At the HSE06 on r²SCAN geometries level, an O vacancy holding one H (charge 0; with one electron trapped on metals) in amorphous ternary oxide containing indium and zinc in a mole ratio of 5 to 1 (remark: not checked against measurements; a learned potential made the glass; such forms are almost never the stable ones; most sites may ionize in a larger cell; some sites ionize in HSE06; some sites have a separate and much higher structure than the next lower charge's) shows a standard deviation of the full EPR spectrum due to In, Ga and H hyperfine coupling, averaged over 7 sites of 322.1 mT, a minimum standard deviation of the full EPR spectrum due to In, Ga and H hyperfine coupling among 7 sites of 178.4 mT, an rms width of the whole ESR spectrum from In, Ga and H hyperfine splittings (largest of 7 sites) of 454.3 mT and a site-to-site scatter (1σ, 7 sites) in the standard deviation of the entire EPR pattern arising from In, Ga and H hyperfine interactions of 103.5 mT.
According to harmonic transition-state theory on r²SCAN+rVV10//rev-vdW-DF2, the reaction Ir(hfac)(CO)2* → Ir(CO)2* + hfac* on Ir(111) precovered with 4.3 C2H5 per nm² (1.61 nm² cell, hfac: hexafluoroacetylacetonate) (remark: the same calculation in rev-vdW-DF2 missed its lab check on clean surfaces' barriers; the barrier may be too high, as the path starts above the reactants' lowest state; may be too fast, as any rise to the separated fragments isn't counted) has a log₁₀ of the forward rate constant kf (s⁻¹) at 200 °C of -8.0, a log₁₀ of the forward rate constant kf (s⁻¹) at 300 °C of -4.5 and a log₁₀ of the forward rate constant kf (s⁻¹) at 400 °C of -2.0.
At the RPBE//r²SCAN+rVV10 level, the etch step Br2(g) → Br (held as an anion, near the surface but with no covalent bond to it) + Br (on a further Ge and a further Ge), with the surface's Ge-Ge parted (the first reaction of Br2 near the Ge-Ge back bond of (*Ge)2GeBr2; once the site has reacted with 1 HBr) on Ge(100)-2×1 with the dangling bond of every dimer atom saturated by one H (supercell cross-section 1.28 nm²) (remark: not checked against measurements) shows an adsorption energy E_ads before reaction (negative = exothermic) of 0.10 eV and a reaction energy from separated reactants to product of 0.42 eV.
According to r²SCAN on HSE06 geometries, the V_Sn–Sb_Sn pair in rutile tin dioxide in P42/mnm (charge -2, spin 1/2, about C1 symmetry, nucleus: Sn with 6 O at 2.04 to 2.09 Å, 3.98 Å from the atom with the most spin) (remark: not fully relaxed; the isotropic part lacks core polarization) has an a_iso(¹¹⁹Sn) of 31.3 MHz and an anisotropic ¹¹⁹Sn hyperfine coupling constant b (A∥ = a + 2b) of -0.39 MHz.
At the r²SCAN+rVV10 level, boron nitride (BN) in P63/mmc (layered hexagonal phase, uniaxial tensile stress along [10-10], transverse stresses relaxed) shows a strain energy at 15% tensile strain of 425.4 meV per atom, a strain energy at 17.5% tensile strain of 544.8 meV per atom, a strain energy at 20% tensile strain of 664.3 meV per atom and a strain energy at 22.5% tensile strain of 777.1 meV per atom.
At the DFT (r2SCAN) level, an O2 molecule at an interstitial site in amorphous InGaZnO with an In:Ga:Zn ratio of 2:1:3 (charge 0, as a triplet O2 molecule, with O bonded to no metal, and O bonded to Zn at 2.39 Å) (remark: a learned potential made the glass) shows a bond length d(O-O) of 1.237 Å, a harmonic wavenumber of the highest localised defect vibration (host immobilised) of 1353 cm^-1 and a Bader charge averaged over those O atoms of -0.14 e.
At the transition-state theory on r²SCAN+rVV10 level, the etch step (*N)2(*NH)SiF + HF(g) + HF(g) → (*N)(*NH)SiF2 + *NH + HF(g) (HF breaking the Si-N back bond (to *N), with a second HF as the proton's relay) on OH/NH-terminated β-Si3N4(0001) (6.0 OH/nm², 6.0 NH/nm²) (supercell cross-section 1.50 nm²) (remark: this method missed its lab check on barriers; the surface is metastable, as it has a lower form) shows a log10 of the rate constant in s⁻¹ for passage from the adsorbed state through the TS at 25 °C of -8.0, a log10 of the rate constant in s⁻¹ for passage from the adsorbed state through the TS at 250 °C of 0.5 and a log10 of the rate constant in s⁻¹ for passage from the adsorbed state through the TS at 600 °C of 4.9.
According to r²SCAN+rVV10, the reaction Al-O + NH3 → Al-NH2 + H-O of one molecule with one Al-O bond in a-Al3O3N (one reaction site chosen for its low-lying saddle point, scissile bond 1.98 Å, target Al with a first shell of 4 O and 1 N, leaving O shared by 3 Al at 89° and 138° to the scissile bond) (remark: this method missed its lab check on reaction energies; a learned potential made the glass; other bonds change too; the search is unsure in glasses with a metal; the attacked bond doesn't fully break) has a ΔE_rxn (vs. free molecule + empty glass, negative = favourable) of 0.44 eV.
At the LAK on r²SCAN geometries level, an O atom (bonded to 1 In and 2 Ga at 1.84 to 2.24 Å) in amorphous In-Ga-Zn oxide (In:Ga:Zn = 1:4:1) (defect-free, quenched sample 8) (remark: such values missed their lab check; a learned potential made the glass) shows a ¹⁷O quadrupole coupling constant (C_Q) of 3.88 MHz.
At the PBEsol ΔSCF on r²SCAN+rVV10 geometries level, an N atom (in C4H13HfN2O; bonded to 2 C and Hf) of the adsorbed product of the step O-Hf(NMe2)3* + H2O → O-Hf(NMe2)2(OH)* + HNMe2 (earlier: Hf(NMe2)4 binds at O-H and loses NMe2 as HNMe2) on amorphous InGaZnO4 with 6.9 OH per nm² (coverage 0.86 per nm²) (remark: its lab check passed, but had no case like this; one small patch, and a learned potential made the glass; the surface is metastable, as it has a lower form; the product may have lower forms) shows a N 1s BE (vs. E_vac of the adsorbate-free surface, one-point calibration to experiment) of 402.68 eV.
According to transition-state theory on rev-vdW-DF2//r²SCAN+rVV10, the reaction PH3(g) + Cl* → PH2* + HCl(g) (exchange with a surface group; the molecule's H atom bonds to the surface group's Cl atom, and the rest of the molecule stays on the surface) at a surface Ga atom on otherwise clean 2×2 reconstruction of the GaAs(111)A face (next to an H-covered As atom, in-plane cell area 1.66 nm²) (remark: not checked against measurements; the products lie above the transition state; the saddle may be that of another motion) has a log10 of the number of barrier crossings per second per free site from the gas at 1 Torr, 400 °C of -3.6, a log10 of the number of barrier crossings per second per free site from the gas at 1 Torr, 550 °C of -2.2, a log10 of the number of barrier crossings per second per free site from the gas at 1 Torr, 700 °C of -1.3, a common logarithm of the rate constant in s⁻¹ for the adsorbed reactant to cross the barrier at 400 °C of 2.5, a common logarithm of the rate constant in s⁻¹ for the adsorbed reactant to cross the barrier at 550 °C of 4.5 and a common logarithm of the rate constant in s⁻¹ for the adsorbed reactant to cross the barrier at 700 °C of 5.9.
At the r²SCAN with semicore states level, an O atom (bonded to 1 In, 1 Ga and 1 Zn at 1.94 to 2.03 Å) in amorphous In-Ga-Zn oxide (In:Ga:Zn = 3:2:1) (defect-free, quenched sample 3) (remark: such values missed their lab check; a learned potential made the glass) shows a ¹⁷O quadrupole coupling constant (C_Q) of 3.75 MHz.